Calculated properties

hybrid DFT (HSE06) predicts that tetragonal W2IrCu (I4/mmm) has an electronic DOS in a window of about ±0.2 eV centered on the Fermi energy of 0.788 states/eV per atom and an average Fermi velocity of 4.101 10⁵ m/s.